Simulation summary

compound	space group	method	result
La2Ir2Ga	Immm	DFT-r2SCAN	electrons per atom (filled shells, La 5d) 2.1; band centre from the Fermi level (filled shells, La 5d) -2.65 eV; electrons per atom (filled shells, La 4f) 0.2; band centre from the Fermi level (filled shells, La 4f) -1.99 eV; electrons per atom (filled shells, Ir 5d) 8.0; band centre from the Fermi level (filled shells, Ir 5d) -2.54 eV
orthorhombic Sc2Pd8P	Immm, orthorhombic	DFT-r2SCAN	resistivity times mean free path along worst axis 34.5 ×10⁻¹⁶ Ω m²
trigonal LiTlCuF6	P-31c, trigonal	DFT-r2SCAN	sizes of spin moments (with spin-orbit coupling, Cu) 0.78 μB
monoclinic Fe2Pd8Sn	C2/m, monoclinic	DFT-r2SCAN	elastic constant (C46) 4.1 GPa
trigonal Cs3RbK2As2	P3m1, trigonal	r²SCAN+rVV10	hole mass (in the ab plane) 2.3 m_e; hole mass (along c) 2.2 m_e
TlTi2F7	Cmmm	r²SCAN+U	net moment 0.00 μB/atom
Y5Pd4Pt	P4/mmm	DFT-r2SCAN	interband ε2 (3 eV) 5.2; interband ε2 (5 eV) 12
cubic Rb3BiSe3	P2_13, cubic	r²SCAN+rVV10	nearest neighbours (Bi–Se) 2.67 Å; nearest neighbours (Rb–Se) 3.37 Å
monoclinic Na2Ni(PO4)F	P2_1/c, monoclinic	r²SCAN+U shifted to the HSE06 gap	refractive index at long wavelengths 1.58; electronic permittivity 2.51; refractive index at 589 nm 1.60; birefringence at long wavelengths 0.011; birefringence at 589 nm 0.012; Abbe number 63
KUH2Br8	P-1	DFT-HSE06	computed band gap 2.95 eV
BaInAl	Pnma	DFT-r2SCAN	energy of formation -0.46 eV/atom
triclinic SrCa7Mn7TiO23	P1, triclinic	r²SCAN+U	electrons per atom (filled shells, Mn 3d) 4.8; band centre from the Fermi level (filled shells, Mn 3d) -4.73 eV; electrons per atom (filled shells, Ti 3d) 2.0; band centre from the Fermi level (filled shells, Ti 3d) -4.54 eV; electrons per atom (filled shells, O 2p) 5.1; band centre from the Fermi level (filled shells, O 2p) -3.43 eV